{"compound": "adsorbed Al atom on the mixed Al–Sc termination of L1_2-ordered Al3Sc(100)", "system": "lowest-energy termination, no surface reconstruction", "method": "r2SCAN", "remark": "this method missed its lab check on pure metals' adatoms", "migration energy [eV]": 0.16, "activation energy for diffusion (formation + migration), stoichiometric crystal at 300 °C [eV]": 1.48}
{"compound": "Al adatom on Al/Mo-terminated A15 Mo3Al(211)", "system": "lowest-energy termination, no surface reconstruction", "method": "PBEsol", "remark": "the same calculation in r2SCAN missed its lab check on pure metals' adatoms; this ideal face wouldn't be stable in equilibrium", "activation energy for migration along [01-1] [eV]": 1.46, "migration energy perpendicular to [01-1] [eV]": 1.18, "transition-state energy above the lowest-lying metastable state on the migration path across [01-1] [eV]": 0.94}
{"compound": "Ti2CN", "space_group": "I41/amd", "system": "W diffusion via vacancies, ordered-alloy cell, substitutional defect at Ti as a complex with a Ti monovacancy", "method": "optB86b-vdW on r²SCAN geometries", "remark": "not checked against measurements; activation energies built on it missed their lab check", "diffusion barrier along [100] [eV]": 4.80, "Em (3D), upper bound [eV]": 5.44, "energy of the highest solute–vacancy exchange transition state above the lowest-energy solute–vacancy pair [eV]": 4.80}
{"compound": "WSi2", "space_group": "I4/mmm", "system": "Au migration by the interstitial mechanism", "method": "r2SCAN", "remark": "not checked against measurements", "in-plane migration barrier, (001) plane [eV]": 1.57, "Em (3D), upper bound [eV]": 3.63}
{"compound": "NiAl", "space_group": "Pm-3m", "system": "Rh migration by the vacancy mechanism, on Ni's site, paired with a vacancy of Ni", "method": "PBEsol on r²SCAN geometries", "remark": "not checked against measurements; activation energies built on it missed their lab check", "activation energy for migration in three dimensions [eV]": 3.08, "energy of the highest solute–vacancy exchange transition state above the lowest-energy solute–vacancy pair [eV]": 3.08}
{"compound": "Si vacancy on the Si-terminated C40-NbSi2(10-11) surface", "system": "ideal, unreconstructed surface", "method": "RPBE", "remark": "the same calculation in r2SCAN missed its lab check on pure metals' adatoms; its lowest form is 2 × Si vacancy plus Si adatom; a lower path may exist; may depend on the cell's size; may not be converged with the cell's size; uses lower magnetic states in which it wasn't relaxed; another, rearranged cut of this plane is lower; this ideal face wouldn't be stable in equilibrium", "activation energy for migration along [010] [eV]": 0.72, "migration barrier along [010] relative to the lowest metastable state on the path [eV]": 0.45, "migration energy perpendicular to [010] [eV]": 1.50, "transition-state energy above the lowest-lying metastable state on the migration path across [010] [eV]": 1.23}
{"compound": "zincblende boron arsenide", "system": "N_{i} diffusion, path: the lowest for long-range travel, charge -1", "method": "PBEsol", "remark": "not checked against measurements", "migration energy [eV]": 1.29}
{"compound": "diamond cubic Si", "space_group": "Fd-3m", "system": "B migration by the vacancy mechanism, path: the lowest for long-range travel, on Si's site, paired with a vacancy of Si, charge 0", "method": "HSE06", "migration energy [eV]": 2.55}
{"compound": "Si vacancy on Si-terminated fluorite NiSi2(311)", "system": "lowest-energy termination, no surface reconstruction", "method": "RPBE", "remark": "the same calculation in r2SCAN missed its lab check on pure metals' adatoms; a lower form of the defect may exist; this ideal face wouldn't be stable in equilibrium", "activation energy for migration along [0-11] [eV]": 0.74, "migration energy perpendicular to [0-11] [eV]": 1.09}
{"compound": "copper (Cu)", "space_group": "Fm-3m", "system": "Fe diffusion via vacancies, substitutional on the Cu site, paired with V_Cu", "method": "PBEsol on r²SCAN geometries", "remark": "not checked against measurements", "activation energy for migration in three dimensions [eV]": 0.88, "energy of the highest solute–vacancy exchange transition state above the lowest-energy solute–vacancy pair [eV]": 0.88, "solute–vacancy binding energy (positive = attractive) [eV]": 0.03}
{"compound": "IGZO (InGaZnO4)", "space_group": "P2/m", "system": "Au_{i} diffusion, with its cations ordered, path: the lowest for long-range travel along one line, charge +1", "method": "HSE06", "remark": "depends on the cell's size; not checked against measurements", "migration energy [eV]": 0.96}
{"compound": "RuTi", "space_group": "Pm-3m", "system": "V_{Ru} migration, self-diffusion", "method": "PBEsol on r²SCAN geometries", "remark": "not checked against measurements; an upper bound; activation energies built on it missed their lab check", "activation energy for migration in three dimensions [eV]": 4.22}
{"compound": "hexagonal close-packed titanium", "system": "migration of the Mo_{Ti}–V_{Ti} pair, path: the lowest for long-range travel", "method": "RPBE", "migration energy [eV]": 0.39}
{"compound": "Ru(10-12) surface vacancy (hcp phase)", "system": "in a larger cell of 128 sites, ideal cut, lowest-energy termination", "method": "RPBE", "remark": "the same calculation in r2SCAN missed its lab check on pure metals' adatoms", "activation energy for migration along [010] [eV]": 1.08, "migration energy perpendicular to [010] [eV]": 2.32}
{"compound": "beta-gallium oxide", "space_group": "C2/m", "system": "migration of the Ge_{Ga}–V_{Ga} pair, path: the lowest for long-range travel along one line, charge -2", "method": "PBEsol", "remark": "not checked against measurements", "migration energy [eV]": 2.80, "migration volume (positive if pressure raises the barrier) [Å³]": -3.6, "rate of change of the diffusion barrier with equibiaxial tensile strain in the (001) plane [meV/%]": -9, "slope of the hopping barrier versus tensile strain for uniaxial loading along [100] [meV/%]": 104}
{"compound": "rhenium (Re)", "space_group": "P63/mmc", "system": "Mo diffusion via vacancies, substitutional on the Re site, paired with V_Re", "method": "r2SCAN", "remark": "not checked against measurements", "in-plane migration barrier, (001) plane [eV]": 1.62, "Em (3D), upper bound [eV]": 1.69, "energy of the highest solute–vacancy exchange transition state above the lowest-energy solute–vacancy pair [eV]": 0.75, "solute–vacancy binding energy (positive = attractive) [eV]": 0.14}